Computed values

[rev-vdW-DF2] Nb substituting for one Ru atom in the first layer of the Ru(10-11) surface: height h of Nb above the top atoms of the bare surface = 0.17 Å, displacement Δr of Nb from its nominal lattice site = 0.20 Å, nearest Nb–Ru separation = 2.62 Å, net Bader charge of Nb = 1.02 e, Δr_max (host atoms) = 0.03 Å
[rev-vdW-DF2] Nb_Ru in RuAl(110) (Al/Ru-terminated, site depth 4.2 Å): height h of Nb above the top atoms of the bare surface = -4.04 Å, displacement Δr of Nb from its nominal lattice site = 0.18 Å, nearest Nb–Ru separation = 2.67 Å, nearest Nb–Al separation = 2.73 Å, net Bader charge of Nb = 0.62 e, Δr_max (host atoms) = 0.30 Å
[rev-vdW-DF2] substitutional Nb at a top-layer Al site of the Al-terminated NiAl(100) surface: height h of Nb above the top atoms of the bare surface = 0.31 Å, displacement Δr of Nb from its nominal lattice site = 0.31 Å, nearest Nb–Ni separation = 2.64 Å, nearest Nb–Al separation = 2.83 Å, net Bader charge of Nb = 0.52 e, Δr_max (host atoms) = 0.09 Å